First-principles data

Calculations on an In atom (neighbours O at 2.01, 2.10 and 2.15 Å; H at 1.78 Å; nearest metal Ga at 3.17 Å; 1.78 Å from the defect) at an O vacancy holding two H (charge 0; as two H on metals; the missing O was bonded to 3 In and 1 Zn; nearest metals In at 2.1 Å, In at 2.3 Å, Zn at 2.3 Å, In at 2.4 Å and Zn at 2.9 Å) in InGaZnO4 in the amorphous phase with HSE06 on r2SCAN geometries (remark: such values missed their lab check, which had only other elements; a learned potential made the glass; includes a lasting rearrangement of the glass) yield a C_Q (e²qQ/h) of ¹¹⁵In of -331 MHz and an asymmetry ηQ of the quadrupole coupling tensor of 0.48. Calculations on CHCCHCCH(ads) → CHCCH(ads) + CHC(ads) on Mo(321) with harmonic transition-state theory on RPBE//rev-vdW-DF2 yield a log10 of the forward rate constant in s⁻¹ at 200 °C of 3.3, a log10 of the forward rate constant in s⁻¹ at 300 °C of 5.1, a log10 of the forward rate constant in s⁻¹ at 400 °C of 6.3 and a 300 °C reverse rate constant per site at unit coverages, log10(k/s⁻¹) of -0.5. With PBEsol on HSE06 geometries, we obtain for the mean line of the regular O atoms inside the amorphous SiO2 in a stack of bilayer of a-HfO2 on top of a-SiO2 (remark: one small model of the interface) a std. dev. over atoms of the initial-state O 1s BE shift of 0.18 eV. With PBEsol, we obtain for rutile-type TiO2 with 1 B on the Ti sublattice and 1 F on the O sublattice per 8-formula-unit cell (lowest-energy config. found, stress = 0, SG P1, ideal rutile axes, a ≤ b) (remark: not checked against measurements) a length of lattice vector a of 4.581 Å, a b of 4.676 Å, a unit-cell edge length c of 2.909 Å, a formula-unit volume of 31.15 Å3 and a max. cell-angle deviation from 90° of 0.5 °. With transition-state theory on PBE0-D3(BJ), we obtain for the gas-phase reaction GaCl2(NHEt) → GaCl2(NH2) + C2H4 (remark: not checked against measurements) a base-10 logarithm of the high-pressure limiting rate constant (in s⁻¹) at 200 °C of -19.0, a base-10 logarithm of the high-pressure limiting rate constant (in s⁻¹) at 300 °C of -13.4 and a base-10 logarithm of the high-pressure limiting rate constant (in s⁻¹) at 400 °C of -9.4. Calculations on gaseous MoCp(allyl)(CO)⁺ (doublet, cation of: (allyl)(carbonyl)(cyclopentadienyl)molybdenum) with ωB97X-D3(BJ) yield a Hirshfeld spin population on the allyl ligand of 0.04 and a Hirshfeld spin population of the CO ligand of 0.01. With ωB97M-V//ωB97X-D3(BJ), we obtain for the gas-phase reaction SiCl(CH3)3 + SiH3OSiOSiH3 → Si(CH3)3(SiCl(OSiH3)2) (second reactant: a molecular model of a twofold Si, which is a silylene; surface modeled: silica) (remark: not checked against measurements) a Δ‡H at 298 K (singlet PES, referenced to separated reactants) of 64.5 kJ mol⁻¹. With r2SCAN+rVV10, we obtain for the reaction GeH2C4H9* → GeH2* + H* + CH2C(CH3)2(g) (β-hydride elimination; the group's β H atom goes to a surface Si atom that is three or more bonds from its site) at the two atoms of one dimer (Si-GeH2C4H9 and Si-H) on otherwise unpassivated Si(001)-(2×1) (lateral cell area of 2.36 nm²) (remark: the saddle covers only part of the step) a zero-point correction to the activation barrier, from the start of the path of -0.11 eV. With transition-state theory on r2SCAN+rVV10, we obtain for the reaction [C4H10O3P]H* + Hf(NMe2)4 → [C4H10O3P]Hf(NMe2)3* + HNMe2 (Hf(NMe2)4 = tetrakis(dimethylamido)hafnium) at a full inhibitor layer of butylphosphonic acid (bound by BuPO3H2 → PC4H10O3* + ½ H2; 5.4 per nm²), less one molecule per cell, on clean W(110) surface (surface cell area 1.48 nm², p = 10 Pa) (remark: not checked against measurements; a chelated product may be lower; a product has no bond to the surface, and might desorb; other bonds change too; the reference layer relaxed to a lower form; with estimated vibrations) a log₁₀ of the net reaction rate per surface site (s⁻¹) at 150 °C, side reactions ignored of -15.0, a log₁₀ of the net reaction rate per surface site (s⁻¹) at 250 °C, side reactions ignored of -13.5 and a log₁₀ of the net reaction rate per surface site (s⁻¹) at 350 °C, side reactions ignored of -12.4. With HSE06 on r2SCAN+rVV10 geometries, we obtain for polar orthorhombic (Pca21) HfO2 (clamped to the polar phase's (101) plane at -2% biaxial strain, in its own lowest orientation) (remark: not checked against measurements) a calculated band gap Eg of 6.2 eV. With transition-state theory on rev-vdW-DF2//r2SCAN+rVV10, we obtain for the reaction [C5H8O2]H* + RuO4 → [C5H8O2]ORuO2(OH)* at a full inhibitor layer of pivalic acid (bound by tBuCOOH + OH* → C5H9O2* + H2O; 0.7 per nm²) on methylated amorphous SiO2 (a model of SiOCH), with 2.8 Si-CH3 and 1.4 OH per nm² (1.45 nm² cell, gas at 10 Pa) (remark: not checked against measurements; one patch of a glass that a learned potential made; the slab may have a lower form; with estimated vibrations) an Ea(from adsorbed state, 250 °C) in the Arrhenius rate law of 1.13 eV, a lg(k/s⁻¹) for the reaction starting from the adsorbed state, 250 °C of 0.7, a decadic logarithm of the reverse reaction rate constant, k in s⁻¹, at 250 °C of -2.5 and a base-10 logarithm of the reactive sticking coefficient, 250 °C of -11.4. With ωB97M-V//ωB97X-D3(BJ), we obtain for Ni(CO)2⁻ formation through loss of neutral C2H4 in DEA to gaseous Ni(C2H4)(CO)2 (remark: not checked against measurements; the double hybrid and the other functionals disagree) an Eth (thermochemical, 0 K) of 0.90 eV.